Computed values

Calculations on Be diffusion by exchange with a vacancy in tantalum hemicarbide (Ta2C) (No. 164) (Ta-site species + V_Ta pair, chemical-potential range cut off by elemental precipitation or spontaneous vacancies, stability against other compounds not imposed) with PBEsol on r²SCAN geometries (remark: the same calculation in r2SCAN missed its lab check; diffusion in real samples may be far faster) yield a diffusion activation energy at the equilibrium vacancy concentration under Ta-rich conditions of 8.03 eV and a diffusion activation energy at the equilibrium vacancy concentration under C-rich conditions of 7.03 eV. With r²SCAN+rVV10, we obtain for the band of the torsion of CH3 bonded to N (the lower in wavenumber of 2 such; 2 modes per cell) at the reacting site after the step Ta(NMe2)5 → Ta(NMe2)4* + NMe2* on bare Ru(0001) (1.0 nm² cell) (remark: such values missed their lab check in r2SCAN+rVV10; the product may have lower forms) a harmonic wave number of the lowest-energy mode in the band of 324 1/cm and a highest harmonic normal-mode frequency within the band of 329 1/cm. Calculations on Cl_O–Na_Cu in cuprite (copper(I) oxide) (most favourable atomic arrangement for each defect charge) with hybrid DFT (HSE06) (remark: not checked against measurements) yield a formation energy relative to the unstrained crystal at -1.5% hydrostatic volume strain, charge +1, Fermi energy at the valence band edge of 295 meV, a formation energy relative to the unstrained crystal at +1.5% hydrostatic volume strain, charge +1, Fermi energy at the valence band edge of -290 meV, an E_f(ε) − E_f(0) for charge state q = +1 with E_F at the VBM, biaxial strain ε = -2% in the (001) plane, most favorable orientation of 158 meV, an E_f(ε) − E_f(0) for charge state q = +1 with E_F at the VBM, biaxial strain ε = +2% in the (001) plane, most favorable orientation of -31 meV, a strain-induced shift in formation energy for the lowest-energy defect orientation, uniaxial stress along [110], -1% strain, q = +1, E_F = E_VBM of 31 meV and a strain-induced shift in formation energy for the lowest-energy defect orientation, uniaxial stress along [110], +1% strain, q = +1, E_F = E_VBM of -14 meV. Calculations on interstitial H near the interface of amorphous HfO2 on amorphous Al2O3 (5.8 Å into the amorphous HfO2 from interface 1, bonded to 1 O at charge +1, bonded to 3 Hf at charge -1) with hybrid DFT (HSE06) (remark: one site in one model; the H stays a proton, with its electrons on the stack's own atoms; its depth differs with its charge; this method missed its lab check) yield a U_eff (q = 0) of -1.42 eV. With DFT (r2SCAN), we obtain for a Zn atom (bonded to 4 O; 2.66 Å from the defect) at interstitial H (charge +1; as a hydroxyl; nearest metals Zn at 2.4 Å, Ga at 2.4 Å, Zn at 2.5 Å, Zn at 2.7 Å and Ga at 2.9 Å) in amorphous ternary oxide containing gallium and zinc in a mole ratio of 1 to 2 (remark: such values missed their lab check; a learned potential made the glass) a ⁶⁷Zn quadrupole coupling constant (C_Q) of 24.5 MHz and a quadrupole asymmetry parameter η of 0.62. Calculations on an O atom (bonded to 4 In; 2.64 Å from the defect) at interstitial H (charge +1; as a hydroxyl; nearest metals In at 2.6 Å, In at 2.6 Å, In at 2.6 Å, In at 2.7 Å and In at 2.8 Å) in In2O3 (amorphous) with DFT (r2SCAN) (remark: not checked against measurements; a learned potential made the glass; without the cell's charged background, about 0.2 eV higher per unit of positive charge; with the core hole its sign may differ) yield an O 1s XPS binding energy shift (initial-state approximation) referenced to the mean of all O sites in the defect-free film of 0.40 eV and an O 1s BE shift (initial state only, same atom, defective minus pristine) of -0.04 eV. With LAK on r²SCAN geometries, we obtain for an In atom (bonded to 5 O; 3.28 Å from the defect) at an O vacancy (charge +2; the missing O was bonded to 5 Zn; nearest metals Zn at 2.0 Å, Zn at 2.1 Å, Zn at 2.1 Å, Zn at 2.5 Å and Zn at 2.5 Å) in amorphous ternary oxide containing indium and zinc in a mole ratio of 1 to 2 (remark: such values missed their lab check, which had only other elements; a learned potential made the glass; includes a lasting rearrangement of the glass) a ¹¹⁵In quadrupolar coupling constant C_Q of -173 MHz. Calculations on Li_Al–S_N in wurtzite aluminum nitride (charge +2, spin 3/2, about C3v symmetry, nucleus: N with 4 Al at 1.87 to 1.90 Å, 2.91 Å from the atom with the most spin, mean of 6 alike) with DD-PBE0 on HSE06 geometries (remark: the ground state is unsure) yield an a_iso(¹⁴N) of 0.75 MHz, an axial part b of the ¹⁴N hyperfine interaction (A∥ = a_iso + 2b) of 0.73 MHz, a ¹⁴N nuclear quadrupole coupling constant of 0.10 MHz and a ∫(ρ↑ − ρ↓) dV over the atom's Voronoi cell of 0.036 electrons. With RPBE on rescaled r²SCAN geometries, we obtain for an unsupported 3.08-nm-thick nanosheet with (100) faces, made of tantalum nitride (TaN) (No. 225) (14-monolayer film, J ∥ [011], 300 K) (remark: not checked against measurements; partly reconstructed from the ideal cut) a width-normalised ballistic conductance for a chemical potential shift of -0.2 eV of 55.6 G₀/nm, a width-normalised ballistic conductance for a chemical potential shift of -0.1 eV of 58.0 G₀/nm, a width-normalised ballistic conductance for a chemical potential shift of +0.1 eV of 59.2 G₀/nm and a width-normalised ballistic conductance for a chemical potential shift of +0.2 eV of 58.6 G₀/nm. With DD-PBE0 on HSE06 geometries, we obtain for C_Ge–Vac_Ge in diamond-cubic germanium (at the measured lattice, charge -2, spin 1, about Cs symmetry, nucleus: Ge with 4 Ge at 2.44 to 2.48 Å, 3.55 Å from the atom with the most spin) a ∫(ρ↑ − ρ↓) dV over the atom's Voronoi cell of 0.036 electrons. With DFT (LDA), we obtain for Pca2₁ ZrO2 with 6.25% Tm on cation sites, compensated by vacancies on 1.56% of O sites (no applied stress, Zr30Tm2O63 quasirandom supercell (one configuration), homogeneous reversal via polar-spacer layer interchange) (remark: the same calculation in r2SCAN+rVV10 missed its lab check; real films switch at far lower fields) a forward-switching intrinsic E_c, from the steepest gradient of the energy–polarization path of 9.3 MV/cm and an intrinsic coercive field from the maximum slope of the switching path, backward of 7.5 MV/cm. With binary-encounter-Bethe (BEB) theory on G0W0 levels//ωB97X-D3(BJ), we obtain for gaseous ZnMe(CH2SiMe3) (name: methyl(trimethylsilylmethyl)zinc) (remark: not checked against measurements) an electron energy at which the ionization cross section peaks of 72 eV. With HISS, we obtain for a Ga vacancy with added 2 H near the interface of SiO2 on the polar faces of GaN (3.3 Å deep in GaN, interface 1, Ga-face (0001) GaN/SiO2) (remark: one site in one model; not checked against measurements) an energy required to remove 2 H as free atoms, with the charge staying at 0 of 9.55 eV, an energy required to remove 2 H as free atoms, with the charge staying at -1 of 9.80 eV, an E_b relative to 2 isolated H atoms (E_b > 0 if bound), E_F at midgap of GaN of 9.80 eV and a binding energy relative to 2 free H atoms (positive if bound), Fermi level at the CBM of GaN of 6.51 eV. With optB88-vdW//rev-vdW-DF2, we obtain for H* + MoO(OH)Cl2* → H2O* + MoOCl2* on Si-terminated Mo5Si3(110) (remark: the same calculation in rev-vdW-DF2 missed its lab check; a bond is so stretched that an adsorbate may be little more than its pieces; close to its periodic image, so may depend on the cell's size; the barrier may be far too high, as the path may not begin at the reactant's lowest pose; only an estimate, as no saddle converged) an activation energy relative to the separately adsorbed reactants of 1.97 eV. Calculations on gaseous BH(iPr)2 (name: diisopropylborane) with G0W0@ωB97X-D3(BJ)//ωB97X-D3(BJ) (remark: not checked against measurements) yield a BE of occupied level 13 (levels counted from the highest, degeneracies grouped) of 22.3 eV and a BE of occupied level 14 (levels counted from the highest, degeneracies grouped) of 24.8 eV. With r²SCAN molecular dynamics, we obtain for the recoil ejection of SiCl(OH) from the surface of Cl-substituted α-quartz SiO2(0001) (9.7 geminal silanols nm⁻² before, 0.7 nm⁻² OH → Cl) (1.44 nm² cell, 0 K, one simulation of a 21.83 eV kick along the outward normal to the whole SiCl(OH) unit, which is anchored by 2 Si-O bonds and whose Si sits 1.60 Å below the top atom) a potential energy change at 91.42 fs of 16.21 eV. With HISS, we obtain for Si_Hf–H_i in monoclinic hafnia (N↑ − N↓ equivalent to 0 μB at q = +1 and 1 μB at q = 0) (remark: one charge is never the lowest (negative U); one vibration describes it poorly; such values missed their lab check) a Huang-Rhys parameter for charge state +1, from the relaxed geometry of charge state 0 of 55, an effective harmonic phonon energy of the q = +1 potential energy curve in the +1/0 configuration coordinate diagram of 58 meV and an effective harmonic phonon energy of the q = 0 potential energy curve in the +1/0 configuration coordinate diagram of 31 meV. With LAK ΔSCF on r²SCAN geometries, we obtain for an O atom (neighbours Ga at 1.84 Å (which has 4 O), In at 2.13 Å (5 O), In at 2.15 Å (5 O); 2.36 Å from the defect) at an O vacancy (charge 0; the missing O was bonded to 1 In, 1 Ga and 2 Zn; nearest metals Zn at 1.6 Å, Zn at 1.6 Å, In at 2.0 Å, Ga at 2.3 Å and Zn at 3.3 Å) in amorphous In-Ga-Zn-O (In:Ga:Zn = 2:1:3) (remark: not checked against measurements; a learned potential made the glass) an O 1s XPS binding energy shift vs. the mean over O atoms in the defect-free film of 0.17 eV. With G0W0@ωB97X-D3(BJ)//ωB97X-D3(BJ), we obtain for gaseous GeCl3(OH) (name: trichloro(hydroxy)germane) (remark: not checked against measurements) a BE of occupied level 11 (levels counted from the highest, degeneracies grouped) of 25.5 eV, a BE of occupied level 12 (levels counted from the highest, degeneracies grouped) of 26.7 eV and a BE of occupied level 13 (levels counted from the highest, degeneracies grouped) of 32.0 eV. With PBEsol ΔSCF on r²SCAN+rVV10 geometries, we obtain for a Si atom (bonded to 2 C and 2 N, and to N of the surface) of intact adsorbed SiMe2(NMe2)2 on clean β-Si3N4(0001) surface (coverage = 0.67/nm2) (remark: its lab check passed, but had no case like this; the surface is metastable, as it has a lower form; at best metastable, as a reacted form is lower) a Si 2p3/2 binding energy (referenced to the vacuum level of the adsorbate-free surface, calibrated to one measured line) of 107.69 eV and a XPS chemical shift of Si 2p3/2 from the substrate component of 0.96 eV. Calculations on the reaction Cu* + Br* + 2 PMe3(g) → Cu vacancy + CuBr(PMe3)2(g) at a top Cu atom (originally bonded to 3 Br) on CuBr (110) surface (1.78 nm² surface cell) with ωB97M-V//r²SCAN+rVV10 (remark: not checked against measurements; the whole slab distorted, so it may not be the real surface) yield an overall reaction energy, normalised to the number of atoms removed of -0.14 eV. With rev-vdW-DF2, we obtain for the reaction Pt(acac)* + O* → Pt(CH3C(O)CHC(CH2)O)* + OH* on Pt(111) (acac: acetylacetonate) (remark: this method missed its lab check; the barrier may be too low, as DFT didn't follow the whole path) an activation energy relative to the separately adsorbed reactants of 1.06 eV. With hybrid DFT (HSE06), we obtain for Ba_Al in zincblende aluminum phosphide (Δμ_i = 0 for all elements, relative to the elemental phases) (remark: not checked against measurements) a ΔH_f (E_F = E_VBM + E_g/2) of 2.75 eV, a most stable charge state with the Fermi level at midgap of 0.00 e, a ΔE_f(q = 0) with the Fermi energy at the VBM of 2.75 eV and a ΔE_f(q = -1) with the Fermi energy at the VBM of 4.04 eV. Calculations on Ge–Si bond cleavage in GeH(SiH3)2-SiH3 (SiGe cluster model) by HF2⁻ and NH4⁺ in aqueous solution (3 additional explicit water molecules, 1 M preassociated etchant, direct pathway without adduct formation) with ωB97M-V/C-PCM//B3LYP-D4 (remark: this method missed its lab check) yield a G_rel of the reactant complex (RC) at 25 °C, with the infinitely separated reactants set to zero of 37.9 kJ/mol, a relative free energy of the TS (Ge-F formation, Ge-Si cleavage and H transfer, separated reactants = 0, 25 °C) of 182.1 kJ/mol and a relative free energy of the product complex (PC) at 25 °C, with the sum of the isolated reactants set to zero of 33.4 kJ/mol. Calculations on an intermediate of the gas-phase ligand exchange Pt(CH3)2(cod) + SiH2Cl2 → PtH(CH3)(cod) + SiHCl2CH3 (singlet, whose only reacting bonds are the old Pt-C and the new Pt-H; cod: 1,5-cyclooctadiene) with ωB97X-D3(BJ) yield a distance between the Pt and C atoms whose bond is broken in the reaction of 2.17 angstrom, a Mayer bond index of the Pt-C bond that the reaction cleaves of 0.80, a distance between the Si and H atoms whose bond is broken in the reaction of 2.69 angstrom, a Mayer bond index of the Si-H bond that the reaction cleaves of 0.06, a r_Pt–H (bond formed during the reaction) of 1.61 angstrom and a MBO of the Pt–H bond that forms in the reaction of 0.73. With PBE0-D3(BJ)//ωB97X-D3(BJ), we obtain for the product complex of the gas-phase silylation Hf(N(CH3)2)3Cp + SiH4 → Hf(N(CH3)2)2(SiH3)Cp + HN(CH3)2 (multiplicity: singlet) (remark: not checked against measurements) a 298 K enthalpy referenced to the isolated reactants of 27.3 kJ/mol. Calculations on near-interface oxygen vacancy in a-ZrO2/a-SiO2 (distance to interface 2 = 4.0 Å, in a-ZrO2, Zr coordination number 3) with hybrid DFT (HSE06) (remark: one site in one model) yield a total spin magnetic moment (q = +1) of 1 Bohr magnetons, a shortest Zr-Zr distance across the vacancy in charge state +1 of 3.22 angstrom and a Hirshfeld spin on the main spin-bearing atom, Zr, q = +1 of 0.35 Bohr magnetons. Calculations on S_O in α-aluminum oxide (1E20 defects/cm3 of charge +4, S shifted off its lattice site (interstitial-like, adjacent vacancy), phonon scattering by carriers not included) with r²SCAN + T-matrix and Boltzmann transport (remark: this method missed its lab check on dopants that give free carriers; the defect's scattering is probably a little low) yield a κ_lat perpendicular to c at 300 K of 24.2 W/(m·K) and a phonon thermal conductivity parallel to the c-axis at T = 300 K of 24.5 W/(m·K). With RPBE on r²SCAN+rVV10 geometries, we obtain for a shorted capacitor of polar (Pca21) Hf0.5Zr0.5O2 (001) between Ti-ended TiN(111) electrodes (8 cation planes thick, ordered alloy, rock-salt TiN strained to fit the film, abrupt single-domain model, polarization counted from cubic fluorite, with Pt in place of the metal of the electrode's first plane at its top interface, polarized away from the top interface) (remark: not checked against measurements; an electrode reconstructed; the film became distorted at an interface; the reference film became distorted at an interface) a ΔΦ_B,n,top relative to the unmodified interface of 1.54 eV. With r²SCAN ΔSCF on r²SCAN+rVV10 geometries, we obtain for a Co atom (in C11H10Co2O5; bonded to 5 C and Co) of the adsorbed product of the step CCTBA → CO* + C11H10Co2O5* (CCTBA dissociates at its Co-C bond) on bare TiN(100) surface (coverage = 0.86/nm2) (remark: not checked against measurements; the product may have lower forms; a charge-transfer final state, so the main line may lie higher; less sure for a transition metal in a compound) a core-level Co 2p3/2 binding-energy shift (relative to Co bonded to 5 C and Co in gaseous CCTBA, after adding the adsorbate-free surface's work function) of -3.95 eV and a final-state (screening) part of the Co 2p3/2 shift (relative to Co bonded to 5 C and Co in gaseous CCTBA, after adding the adsorbate-free surface's work function) of -1.67 eV. Calculations on a VN(110)/FE-Hf0.5Zr0.5O2(001) (Pca2_1)/VN(110) junction at zero bias (short circuit) (8 cation planes thick, ordered alloy, rock-salt VN strained to fit the film, single domain, polarization counted from cubic fluorite) with LDA on r²SCAN+rVV10 geometries (remark: not checked against measurements; the electrode is strained by up to 6.4%; an electrode reconstructed; an interface reacted) yield an out-of-plane internal field E_int in the film (positive if parallel to the polarization) of -0.6 MV/cm. With DFT (r2SCAN), we obtain for an O atom (bonded to 2 In and 2 Ga; 3.19 Å from the defect) at interstitial H (charge -1; as a hydroxyl; nearest metals In at 2.3 Å, Ga at 2.5 Å, Ga at 2.6 Å, Ga at 2.7 Å and Zn at 3.0 Å) in amorphous In-Ga-Zn-O (In:Ga:Zn = 2:3:1) (remark: such values missed their lab check; a learned potential made the glass; metals trap two of the electrons, and in HSE06 such forms are almost never as stable as charge +1; includes a lasting rearrangement of the glass) a ¹⁷O NMR quadrupolar coupling parameter C_Q of 2.80 MHz and a quadrupole asymmetry parameter η of 0.53.